DFT results

[HSE] monoclinic Al3As6In4Sb (Cm), neutral vacant As site (site 2 of 6), vs. pure elements, 42 atoms/cell (remark: doubtful: it includes the strain energy of another functional's geometry): defect formation energy = 3.2 eV